When the CHC overlayer on C54 TiSi₂(131) (mixed Si/Ti termination, a < b < c) (1.11 nm² cell) is calculated with rev-vdW-DF2 (remark: the surface itself rearranges; at best metastable in rev-vdW-DF2), the work function (10.9 per nm²) is 3.91 eV and the mean Bader charge per adsorbate (10.9 per nm²) is -1.32 e. When gaseous SnCl3(NHMe)⁺ (doublet, cation of: trichloro(methylamido)tin) is calculated with ωB97X-D3(BJ) (remark: the ion is at best metastable), the zero-point energy is 1.533 eV. We ran DFT-r2SCAN on slip by [001] on (110) in RuAl [Pm-3m] (under 2% compressive biaxial strain in the plane) and found that its slip vector length is 2.924 Å. When polar orthorhombic (Pca21) HfO₂ with Ti on 12.5% of the cation sites ((001) film at +2% biaxial strain, one quasi-random Hf28Ti4O64 cell) is calculated with DFT-PBEsol (remark: not checked against measurements), the calculated band gap (counting any defect levels) is 2.97 eV. When a two-atom system of uncharged Ar and Pd in free space (lowest electronic state found, spin-unrestricted) is calculated with scalar-relativistic r2SCAN, the net number of unpaired spins (2 Å apart) is 0.00, the net number of unpaired spins (2.2 Å apart) is 0.00 and the net number of unpaired spins (2.4 Å apart) is 0.00. We ran rev-vdW-DF2 on the reaction SiH2OC(CH3)(CHC(CH3)(O))* → acac* + SiH2* on Ni/Si-terminated NiSi(010) (axes b < a < c) (acac: acetylacetonate) (remark: this method missed its lab check) and found that its activation barrier from the adsorbed reactant is 0.12 eV. We ran DFT-r2SCAN on the point defect Agᵢ in bixbyite indium oxide (in the lowest form on its migration path) (remark: not checked against measurements) and found that its relaxation volume (charge +1, Fermi level at the valence band top) is 15.0 Å³ and its relaxation volume (charge +1, Fermi level at the conduction band bottom) is 20.4 Å³. When the gas-phase reaction Si(NMe2)3(OAc) → Si(NMe2)3 + OAc is calculated with a collision-limit estimate on r2SCAN-D4//PBE0-D3(BJ) (remark: not checked against measurements), the log10 of an upper bound on the high-pressure rate constant in s⁻¹ (200 °C) is -31.1, the log10 of an upper bound on the high-pressure rate constant in s⁻¹ (300 °C) is -22.1 and the log10 of an upper bound on the high-pressure rate constant in s⁻¹ (400 °C) is -15.7. We ran transition-state theory on ωB97M-V//r2SCAN+rVV10 on the reaction [C6H13S]* + HfCl4 → Cl* + [C6H13S]HfCl3 at a full inhibitor layer of hexanethiol (bound by HexSH + OH* → C6H13S* + H2O; 4.2 per nm²) on amorphous HfO2 with 6.7 OH per nm² (1.19 nm² cell, gas at 10 Pa) (remark: not checked against measurements; from a constrained structure, not a true saddle; in the adsorbed product the ligand only bridges to the surface; one patch of a glass that a learned potential made; other bonds change too; the separated products may be too high; the top may be a constrained point on the way into the layer; with estimated vibrations) and found that its log10 of the net rate per site in s⁻¹, ignoring competing reactions (150 °C) is -2.8, its log10 of the net rate per site in s⁻¹, ignoring competing reactions (250 °C) is -2.5 and its log10 of the net rate per site in s⁻¹, ignoring competing reactions (350 °C) is -2.3. We ran transition-state theory on rev-vdW-DF2 on a single Au adatom on monolayer WSe2 (remark: the same calculation in r2SCAN+rVV10 missed its lab check on barriers; the prefactor is assumed, and may be tenfold off; only a scale, as the barrier is under 3 kT) and found that its rate per path of hopping in the easiest direction (25 °C) is 9.6e+11 s⁻¹, its rate per path of hopping in the easiest direction (100 °C) is 1.7e+12 s⁻¹, its rate per path of hopping in the easiest direction (250 °C) is 3.8e+12 s⁻¹ and its rate per path of hopping in the easiest direction (400 °C) is 6.1e+12 s⁻¹. When a Ga dangling bond (backed by three N) with added OH near the interface of SiO2 on the polar faces of GaN (0.7 Å into the GaN from interface 1, the Ga face, (0001), of GaN against SiO2) is calculated with HISS (remark: one site in one model; a lower structure may be missing; the passivant also bonds to other atoms; the defect moves or rebonds away from this site; the same calculation in HSE06 missed its lab check), the transition level above valence band of GaN (+2/0) is 2.60 eV. When C substituting for Si close to the interface between SiO₂ and 4H-SiC(11̄00) (1.1 Å into the 4H-SiC from interface 1, at a site bonded to 3 C + 1 O) is calculated with DFT-HSE06 (remark: one site in one model; one charge is only metastable; this method missed its lab check), the transition level above valence band of 4H-SiC (+1/0) is -0.18 eV, the transition level below conduction band of 4H-SiC (+1/0) is 3.32 eV, the transition level above valence band of amorphous SiO2 (+1/0) is 1.97 eV, the transition level below conduction band of amorphous SiO2 (+1/0) is 5.50 eV, the transition level above valence band of 4H-SiC (0/-1) is 3.67 eV and the transition level below conduction band of 4H-SiC (0/-1) is -0.53 eV. When an O atom (bonded to 1 In and 3 Zn at 1.95 to 2.21 Å) in amorphous InZnO_x (In/Zn = 1/2) (defect-free, quenched sample 2) is calculated with DFT-r2SCAN (remark: such values missed their lab check; a learned potential made the glass), the quadrupole coupling C_Q of ¹⁷O is -2.87 MHz and the field-gradient asymmetry η is 0.46. We ran DFT-PBEsol on TiO₂:Ge (α-PbO₂ structure, 5 Ge_Ti in the 8-f.u. cell) (one quasi-random cell, stress-free) (remark: the same calculation in r2SCAN+rVV10 missed its lab check; these methods wrongly put other TiO2 phases below rutile; the α-PbO2-type cell's phonons weren't tested) and found that its energy relative to the rutile phase is 15.0 meV per formula unit. When the intrinsic stacking fault (ISF) on (111) in copper [Fm3̄m, #225] (in a short supercell) is calculated with DFT-r2SCAN (remark: rough), the expansion normal to the fault is 0.02 Å. When an O vacancy with 2 of its neighboring O swapped for 2 N, near the a-Al₂O₃/a-InGa₃Zn₂O₈ interface (0.7 Å into the amorphous Al2O3 from interface 1) is calculated with TASK (remark: one site in one model; a metastable level in HSE06; the glass itself may hold the carrier; includes a wider rearrangement of the stack; the same calculation in HSE06 missed its lab check), the transition level above valence band of amorphous InGa3Zn2O8 (+2/+1) is 0.59 eV and the transition level above valence band of amorphous InGa3Zn2O8 (+1/0) is 0.96 eV.